Crystal & Symmetry & Case & Functional & Result & experiment \\
\hline
Hg3HfS2Cl6 & P21/c & - & r2SCAN+rVV10 & calculated density 5.68 g/cm^3; ΔE vs. competing phases -36 meV/atom; crystal binding energy relative to isolated atoms 3.18 eV atom⁻¹ & - \\
LiBO2 & I-42d & - & r2SCAN+rVV10 & calculated density 2.92 g/cm^3; ΔE vs. competing phases -42 meV/atom; crystal binding energy relative to isolated atoms 6.01 eV atom⁻¹ & LiBO2 (phase not stated): density = 2.18 g/cm³ (298 K, monoclinic) \\
ilmenite MgSnO3 & - & - & r2SCAN & calculated density 5.62 g/cm^3; crystal binding energy relative to isolated atoms 5.01 eV atom⁻¹ & - \\
ordered Mg0.5Zn0.5Te & No. 115 & - & r2SCAN & calculated density 4.60 g/cm^3; ΔE vs. competing phases 20 meV/atom; crystal binding energy relative to isolated atoms 2.73 eV atom⁻¹ & - \\
Sr6Y2Al4O15 & C2 & - & r2SCAN+rVV10 & calculated density 4.55 g/cm^3; ΔE vs. competing phases -12 meV/atom; crystal binding energy relative to isolated atoms 6.29 eV atom⁻¹ & - \\
Ca2Ni3O8 & No. 12 & - & r2SCAN & calculated density 4.44 g/cm^3; ΔE vs. competing phases -2 meV/atom; crystal binding energy relative to isolated atoms 4.84 eV atom⁻¹ & - \\
Ca2Mg(BO3)2 & C2/m & - & r2SCAN & calculated density 3.24 g/cm^3; ΔE vs. competing phases 7 meV/atom; crystal binding energy relative to isolated atoms 6.26 eV atom⁻¹ & - \\
GaSbO4 & No. 65 & - & r2SCAN & calculated density 6.56 g/cm^3; ΔE vs. competing phases -99 meV/atom; crystal binding energy relative to isolated atoms 4.59 eV atom⁻¹ & GaSbO4 (tetragonal, P42/mnm): density = 6.57 g/cm³ (powder, from lattice parameters, X-ray density) \\
Ba4SI3 & R-3m & - & r2SCAN+rVV10 & calculated density 5.14 g/cm^3; ΔE vs. competing phases 10 meV/atom; crystal binding energy relative to isolated atoms 3.84 eV atom⁻¹; total DOS at the Fermi energy 0.53 per eV per atom & - \\
Ti4SiN2 & No. 63 & - & PBEsol & calculated density 4.96 g/cm^3; ΔE vs. competing phases 49 meV/atom; total DOS at the Fermi energy 0.51 per eV per atom & - \\
Mg2SnSiN4 & No. 121 & - & r2SCAN+rVV10 & calculated density 4.35 g/cm^3; ΔE vs. competing phases 72 meV/atom; crystal binding energy relative to isolated atoms 4.81 eV atom⁻¹ & - \\
Ca5Si2Bi & I4/mcm & - & r2SCAN & calculated density 3.40 g/cm^3; ΔE vs. competing phases -32 meV/atom; crystal binding energy relative to isolated atoms 3.51 eV atom⁻¹; total DOS at the Fermi energy 0.08 per eV per atom & - \\
Tl2Te3O7 & No. 2 & - & r2SCAN & calculated density 6.77 g/cm^3; ΔE vs. competing phases -1 meV/atom; crystal binding energy relative to isolated atoms 3.61 eV atom⁻¹ & - \\
Hf5BN4 & I4/m & - & r2SCAN & calculated density 13.23 g/cm^3; ΔE vs. competing phases -1 meV/atom; crystal binding energy relative to isolated atoms 7.43 eV atom⁻¹; total DOS at the Fermi energy 0.23 per eV per atom & - \\
Ti3PbC & No. 221 & - & LDA & calculated density 8.21 g/cm^3; ΔE vs. competing phases 52 meV/atom; total DOS at the Fermi energy 0.79 per eV per atom & - \\
YCo3 & P63/mmc & no spin & r2SCAN & calculated density 8.05 g/cm^3; crystal binding energy relative to isolated atoms 4.44 eV atom⁻¹; total DOS at the Fermi energy 1.364 per eV per atom & - \\